DFT results

K₂BrCl (P4/mmm); r2SCAN+D4; mixing energy relative to KCl and KBr in the Pm3̄m structure 10.33 meV per atom